Simulation summary

Task: estimate the DFT-LDA result for the triclinic Al1 Sb1 Te3 (001) surface (space group P-1, #2) (film 21.5 angstroms in thickness).
Answer: ionization energy 4.05 eV